breakdown of SiH2(CH3)2 already adsorbed on ruthenium (0001) into SiH2CH3* and CH3* by rev-vdW-DF2 (remark: this method missed its lab check; it probably has a faster way to split; only an estimate, as no saddle converged; a reactant or product has no intact minimum) -> energy of the transition state relative to the gas-phase reactant -2.11 eV
ferroelectric LiTaO3 (space group R3c), Gd on Li's site by DD-RSH-CAM -> emission width at 300 K (hole capture at charge +1) 0.66 eV
net deposition reaction NbBr5 (g) + 13⁄4 SiH3N(CH3)2 (g) -> NbSi2 (s) + 5⁄4 SiBr4 (g) + 13⁄4 CH3NCH2 (g) + 13⁄2 H2 (g) by ωB97M-V with measured sublimation enthalpies and rev-vdW-DF2's formation energy of the solid (remark: this method missed its lab check) -> reaction enthalpy at 298 K 1.11 eV
Hf(OMe)4 adsorbed on TiN(111), with a full layer of O in the places of the next N, coverage 1.08 per nm², intact by r2SCAN+rVV10 (remark: not checked against measurements; an idealized termination; counts from the monomer, though the vapour can be largely dimers; at best metastable, as a reacted form is lower in r2SCAN+rVV10; a bond of the surface opens) -> adsorption energy (negative if bound) -1.60 eV
free-standing (101) slab of polar orthorhombic (Pca21) HfO2 with 8 cation layers, polar along c, 1×2 lateral cell, O²⁻ excess on the positive face and equal deficit on the negative face, each 1 per 73 Å² by r2SCAN on r2SCAN+rVV10 geometries (remark: not checked against measurements) -> surface energy (mean of both faces) 1.91 J/m², energy relative to the bulk monoclinic (P21/c) phase 602.5 meV per cation, energy of the crystal that it was cut from relative to the bulk monoclinic (P21/c) phase 61.7 meV per cation, energy change from the bare film (per pair of charges put on the faces, negative if favorable) -1.759 eV, vacuum level at the polarization's positive face minus that at its negative face 0.63 eV
amorphous indium gallium zinc oxide with an atomic ratio of In:Ga:Zn = 1:3:2, O atom (bonded to 1 In and 2 Ga at 1.84 to 2.35 Å), defect-free, melt-quenched sample 7 by HSE06 on r2SCAN geometries (remark: such values missed their lab check; a learned potential made the glass) -> quadrupole coupling C_Q of ¹⁷O 6.10 MHz
isolated Rh adatom on Rh(111) with 0.25 ML of Zn substituted into the surface layer by RPBE (remark: the same calculation in r2SCAN+rVV10 missed its lab check on metal adatoms; the added element's arrangement is assumed) -> adsorption energy from the free atom (negative if bound) -3.804 eV
elementary step Mo(NH2)F4* → Mo(NH)F4* + H* on β-Mo2N(001) (Mo/N termination) by harmonic transition-state theory on RPBE//rev-vdW-DF2 -> log10 of the forward rate constant in s⁻¹ (200 °C) 0.6, log10 of the forward rate constant in s⁻¹ (300 °C) 2.8, log10 of the forward rate constant in s⁻¹ (400 °C) 4.3, log10 of the backward rate constant in s⁻¹ (300 °C, per site at unit coverages) 1.7
amorphous indium gallium zinc oxide with an atomic ratio of In:Ga:Zn = 3:1:2, In atom (bonded to 6 O; 3.26 Å from the defect) at interstitial H (charge -1; as H on metal; nearest metals Ga at 1.8 Å, In at 1.8 Å, Zn at 2.9 Å, In at 3.0 Å and In at 3.3 Å) by r2SCAN (remark: not checked against measurements; a learned potential made the glass; usually not the lowest form at this charge; without the cell's charged background, about 0.2 eV higher per unit of positive charge; with the core hole its sign may differ) -> initial-state In 1s binding-energy shift (relative to its element's mean in the defect-free film) -0.30 eV, initial-state In 1s binding-energy shift (relative to the same atom without the defect) -0.01 eV
non-crystalline MgAl2O4, reaction Al-O + H2O → Al-OH + H-O of one molecule with one Al-O bond, local environment of one typical 1.91 Å bond: 6 O around the attacked Al, 3 Al and 1 Mg around the departing O, with angles of 91°, 95° and 166° to the bond at the latter by transition-state theory on r2SCAN+rVV10 (remark: not checked against measurements; a learned potential made the glass; other bonds change too; the search is unsure in glasses with a metal; no tunnelling or back reaction) -> log10 of the rate per bond in s⁻¹ (in equilibrium with the gas at 1 bar, 400 °C) -11.8, log10 of the rate per bond in s⁻¹ (in equilibrium with the gas at 1 bar, 900 °C) -5.0
second transition state for cleavage of the Si-N bond in the silicon nitride cluster model SiF3-NHSiH3 by aqueous H2F3⁻, 3 further explicit waters, etchant at 1 mol/L, associative path; at this point: H transfer by ωB97M-V/SMD//B3LYP-D4 -> Si-N Wiberg bond order (bond to the leaving group) 0.61, intrinsic atomic orbital charge on the central Si 2.04 e, intrinsic atomic orbital charge on the leaving N -1.07 e
InGaZnO4 (space group P2/m, No. 10), Li–N complex (Li_{Zn}–N_{O}), Ga and Zn ordered in rows, charge -1, spin 1/2, on the O site with 2 Ga and 2 Zn at a mean 2.03 Å, about Cs symmetry, nucleus: In with 6 O at 2.15 to 2.22 Å, 3.14 Å from the atom with the most spin by HSE06 -> quadrupole coupling eQVzz/h of ¹¹⁵In 152 MHz, field-gradient asymmetry η 0.84, net spin on the atom (in its Voronoi cell) -0.001 electrons, net s spin on the atom (in its PAW sphere) -0.001 electrons, net p spin on the atom (in its PAW sphere) -0.002 electrons
Al3Ti (space group I4/mmm, No. 139), (110)-oriented surface, outer planes as cut: AlTi/Al2/AlTi/Al2 at depths of 0.0/1.4/2.7/4.1 Å, axes: 3.8 × 3.8 × 8.6 Å by RPBE//rev-vdW-DF2 (remark: not checked against measurements) -> surface energy (at mid-range chemical potentials) 2.12 J/m²
amorphous SiN:H containing 20 at.% hydrogen (modeled as Si44N62H26), reaction Si-N + H2 → Si-H + H-N of one molecule with one Si-N bond, for one representative 1.8 Å Si–N bond, attacked Si coordinated by 4 N, leaving N by 3 Si, at 113° and 140° to the breaking bond by r2SCAN+rVV10 (remark: barely checked against measurements; the glass is a bond-switching model; probably about 0.2 eV too low, to judge by coupled cluster on molecules) -> transition-state energy (relative to the free gas and the empty glass) 2.47 eV, activation barrier (from the molecule's lowest state beside the bond) 2.41 eV
amorphous In-Ga oxide (In:Ga = 2:1), O atom (bonded to 4 In; 3.37 Å from the defect) at an O vacancy holding one H (charge -1; as H on metal; the missing O was bonded to 2 In and 1 Ga; nearest metals In at 1.4 Å, In at 1.9 Å, Ga at 2.2 Å, In at 3.4 Å and In at 3.4 Å) by LAK on r2SCAN geometries (remark: such values missed their lab check; a learned potential made the glass; metals trap two of the electrons, and in HSE06 such forms are almost never as stable as charge +1) -> quadrupole coupling C_Q of ¹⁷O 1.90 MHz
the gas-phase dissociative ionization e⁻ + TiF4(NMe3) → TiF3(NMe3)⁺ + F + 2 e⁻ by r2SCAN-D4//ωB97X-D3(BJ) (remark: not checked against measurements) -> thermochemical threshold energy at 0 K 12.07 eV
beta-Si3N4 (space group P63/m, No. 176), N vacancy defect (v_{N}), global-minimum configuration found for each charge state by DD-r2SCAN (remark: the supercell may bias an open shell's anisotropy; not checked against measurements) -> slope of the formation energy with tensile biaxial strain in the (001) plane (charge 0) 48 meV/%, slope of the formation energy with tensile strain under uniaxial stress along [100] (charge 0, minimum over orientations) -68 meV/%, slope of the formation energy with tensile strain under uniaxial stress along [100] (charge 0, maximum over orientations) 126 meV/%
o-HfO2(100) on a-Al2O3, Al atom (bonded to 4 O at 1.75 to 1.77 Å; 3.8 Å into the amorphous Al2O3 from the interface) in a stack by HSE06 ΔSCF (remark: atoms' shifts narrowly missed their lab check; one small model of the interface; the frozen core made Al's shifts 12% off in test molecules) -> core-level Al 2p binding-energy shift (relative to the mean line inside the amorphous Al2O3) 0.35 eV
process e⁻ + ZnCl(NH2) → ZnCl⁻ + NH2 (DEA, gas phase) by B2GP-PLYP-D3(BJ)//ωB97X-D3(BJ) (remark: not checked against measurements) -> thermochemical threshold energy at 0 K 1.36 eV
α-cristobalite SiO2(101) with 4.9 single silanols per nm², O atom (in Cl3H2HfO3Sn; bonded to H, Sn and Hf) of the adsorbed product of the step Sn-O-H* + HfCl4 → Sn-O-HfCl3* + HCl (earlier: SnCl4 binds at O-H and loses Cl as HCl, then H2O replaces the grafted group's Cl with OH, releasing HCl (three times)), coverage 0.61 per nm² by r2SCAN ΔSCF on r2SCAN+rVV10 geometries (remark: its lab check passed, but had no case like this; the product may have lower forms) -> core-level O 1s binding energy (from the vacuum level of the adsorbate-free surface, calibrated to one measured line) 538.54 eV, core-level O 1s binding-energy shift (relative to the substrate's own line) 0.57 eV, initial-state part of the O 1s shift (relative to the substrate's own line) 0.76 eV, final-state (screening) part of the O 1s shift (relative to the substrate's own line) -0.19 eV
single I dopant replacing a host atom 4.6 Å under the Nb(110) surface by RPBE on rescaled rev-vdW-DF2 geometries (remark: the same calculation in rev-vdW-DF2 missed its lab check on pure metals) -> substitution energy (I taken from gaseous HI minus ½ H2, Nb returned to solid Nb) 1.65 eV
α-Fe, Co at a substitutional site (Co_{Fe}) by PBEsol (remark: the same calculation in RPBE missed its lab check) -> isotropic principal value of the elastic dipole (positive if it expands the crystal) 1.2 eV
an adlayer of CN on Si-terminated MnP-type RhSi(011) (axes b < a < c), 1.58 nm² cell by rev-vdW-DF2 -> work function (0.6 per nm²) 5.54 eV, mean Bader charge per adsorbate (0.6 per nm²) -0.85 e, work function (2.5 per nm²) 6.71 eV, mean Bader charge per adsorbate (2.5 per nm²) -0.82 e, work function (5.1 per nm²) 6.29 eV, mean Bader charge per adsorbate (5.1 per nm²) -0.82 e
a-SiCN:H with 39 at.% H (modeled as Si36N22C28H54), reaction Si-CH3 + H2 → Si-H + CH4 of one molecule with one Si-CH3 bond, at one 1.86 Å Si–C linkage selected for a low-energy saddle point, target Si bonded to 3 N and 1 C, leaving C to 3 H and 1 Si, with Si–C–X angles of 109°, 112° and 113° by r2SCAN+rVV10 (remark: not checked against measurements; the glass is a bond-switching model) -> energy of the molecule beside the bond before it reacts (relative to the free gas and the empty glass) -0.09 eV
the gas-phase dissociative electron attachment e⁻ + Ti(iPr)(OMe)3 → Ti(iPr)(OMe)2⁻ + OCH3 by PBE0-D3(BJ)//ωB97X-D3(BJ) (remark: not checked against measurements; a ground state's spin is unsure) -> thermochemical threshold energy at 0 K 4.04 eV
elementary step Ti(CH3)Cl2* → TiCl2* + CH3* over the Si termination of C49-TiSi2(021) indexed with a < c < b by r2SCAN+rVV10//rev-vdW-DF2 (remark: the same calculation in rev-vdW-DF2 missed its lab check; the surface itself rearranges) -> activation barrier from the adsorbed reactant 0.27 eV
hydroxylated β-Ga2O3(010), with 5.8 terminal OH and 5.8 bridging OH per nm², surface O atom (bonded to H and Ga, and to Hf of the adsorbate; accepting an H bond from O; 0.7 Å below the adsorbate-free surface's top heavy atom) beside the adsorbed product of the step O-H* + Hf(NMe2)4 → O-Hf(NMe2)3* + HNMe2, coverage 0.73 per nm² by HSE06 ΔSCF on r2SCAN+rVV10 geometries (remark: its lab check passed, but had no case like this; the product may have lower forms) -> core-level O 1s binding energy (from the vacuum level of the adsorbate-free surface, calibrated to one measured line) 536.36 eV, core-level O 1s binding-energy shift (relative to the substrate's own line) 0.60 eV
sinoite (Si2N2O), O–H complex (O_{N}–H_{i}), charge -1, spin 1/2, about C1 symmetry, nucleus: N with 3 Si at 1.72 to 1.81 Å, 3.58 Å from the atom with the most spin by HSE06 (remark: this charge is never the stable one) -> principal ¹⁴N hyperfine value (smallest in size) 13.1 MHz, principal ¹⁴N hyperfine value (middle in size) 13.4 MHz, principal ¹⁴N hyperfine value (largest in size) 15.6 MHz, core-polarization part of the isotropic ¹⁴N hyperfine coupling -0.26 MHz
Hf(NEtMe)4 adsorbed on Si(111), with one H on each top Si atom, non-dissociative adsorption, θ = 0.65 nm⁻² by ωB97M-V//r2SCAN+rVV10 (remark: not checked against measurements) -> adsorption energy (negative if bound) -0.79 eV
reaction Ir(acac)3* + O* → Ir(acac)2* + CH3C(O)2CHC(CH3)O* on Ir(211), acac: acetylacetonate by optB88-vdW//rev-vdW-DF2 (remark: the same calculation in rev-vdW-DF2 missed its lab check; the path may rise further; only an estimate, as no saddle converged; further bonds break past the saddle) -> activation barrier from the separately adsorbed reactants 2.32 eV
BN (space group F-43m, No. 216), H interstitial at the (111) CTB, rotational twin, charge state +1 by HSE06 on r2SCAN geometries (remark: not checked against measurements) -> segregation energy (on the lowest site in the fault, negative if bound, from the side of the polar fault on which the guest's energy is lower) -0.053 eV, segregation energy (on the lowest site near the fault, negative if bound, from the side of the polar fault on which the guest's energy is lower) -0.091 eV
gas-phase NH3 elimination from B(NH3)⁺ leaving bare B⁺ by ωB97M-V//ωB97X-D3(BJ) (remark: not checked against measurements) -> dissociation energy at 0 K 3.02 eV